Simulation summary

W2B [I4/mcm], neutral H interstitial, 24-atom cell, W-rich by PBEsol → formation energy 0.62 eV
orthorhombic Si5Ge4Sn [Imm2], neutral V_Ge defect (next to 2 Ge and 2 Si), supercell size: 50 atoms, reference: pure elements by PBE → formation energy 2.79 eV
ZrTiCSe [R3m], neutral Ti-on-Zr antisite, 28-atom cell, from the pure elements by PBEsol → formation energy 0.37 eV
A15 Ta3Ge [Pm-3n], neutral C_i defect, tantalum-rich, 32 atoms/cell by PBE → formation energy 1.21 eV
trigonal TiSiC2 [P3m1], neutral C_Si defect (site 2 of 2), supercell size: 32 atoms, reference: pure elements by vdW-DF-cx (remark: doubtful: it includes the strain energy of another functional's geometry) → formation energy 4.30 eV
hexagonal TaWS4 [P-6m2], neutral V_W defect, supercell size: 24 atoms, reference: pure elements by r2SCAN+D3(BJ) → formation energy 6.43 eV
ferroelectric orthorhombic zirconia, neutral V_Zr defect, oxygen-rich, 24 atoms/cell by PBEsol (remark: doubtful) → formation energy 5.70 eV
triclinic Ge5C [P-1], neutral V_Ge defect (site 2 of 5), germanium-rich, 24 atoms/cell by WC (remark: doubtful: it includes the strain energy of another functional's geometry) → formation energy 2.51 eV
B2 AuZn, neutral V_Au defect, zinc-rich, 32 atoms/cell by r2SCAN → formation energy 0.04 eV
hexagonal GaSc5N6 [P-6m2], neutral V_Sc defect (site 2 of 3), supercell size: 36 atoms, reference: pure elements by PBEsol (remark: doubtful) → formation energy 9.98 eV
rhombohedral ZrTaC2 [R-3m], neutral V_C defect, supercell size: 28 atoms, reference: pure elements by MACE-MPA-0 (machine-learned potential) → formation energy 1.06 eV
matlockite-type BaFCl [P4/nmm], neutral V_Ba defect, supercell size: 24 atoms, reference: pure elements by PBE+D3(BJ) (remark: doubtful: it includes the strain energy of another functional's geometry) → formation energy 11.59 eV
SnGe3 [P3m1], neutral Sn-on-Ge antisite (site 2 of 6), 32-atom cell, Ge-rich by SevenNet-l3i5+D3(BJ) (machine-learned potential) → formation energy -0.18 eV
chalcopyrite CuGaTe2 [I-42d], neutral Te interstitial, 32-atom cell, from the pure elements by RPBE (remark: doubtful: it includes the strain energy of another functional's geometry) → formation energy 3.09 eV
trigonal AlB2P3 [P3m1], neutral B_P defect (next to 4 B), supercell size: 24 atoms, reference: pure elements by PET-OMat-S+D3(BJ) (machine-learned potential) → formation energy 2.69 eV
CdZnSSe [P3m1], neutral S vacancy, 36-atom cell, from the pure elements by r2SCAN (remark: doubtful: it includes the strain energy of another functional's geometry) → formation energy 3.34 eV
monoclinic GeSi2O6 [C2], neutral V_O defect (site 3 of 3), supercell size: 36 atoms, reference: pure elements by SevenNet-0+D3(BJ) (machine-learned potential) → formation energy 4.55 eV
Ge3Si3N8 [P-6], neutral Ge vacancy, 28-atom cell, from the pure elements by PET-OMat-S (machine-learned potential) → formation energy 8.84 eV
rhombohedral GeSi5N8 [R-3m], neutral V_Si defect (4-fold site), supercell size: 28 atoms, reference: pure elements by r2SCAN (remark: doubtful: it includes the strain energy of another functional's geometry) → formation energy 10.49 eV
orthorhombic CsAg2I3 [Cmcm], neutral Cs_i defect, supercell size: 24 atoms, reference: pure elements by PBEsol → formation energy -0.07 eV
monoclinic GaAlP2 [Cm], neutral V_Ga defect (site 2 of 2), supercell size: 32 atoms, reference: pure elements by PBE → formation energy 4.24 eV
alpha-cadmium diphosphide, neutral P_i defect, cadmium-rich, 24 atoms/cell by PET-OMat-S (machine-learned potential) → formation energy 1.87 eV
trigonal InGa2As3 [P3m1], neutral V_Ga defect (site 1 of 4), supercell size: 36 atoms, reference: pure elements by PBE+D3 (remark: doubtful: it includes the strain energy of another functional's geometry) → formation energy 3.20 eV
tetragonal TiRuO4 [P-42_1m], neutral V_Ti defect, supercell size: 24 atoms, reference: pure elements by r2SCAN → formation energy 10.48 eV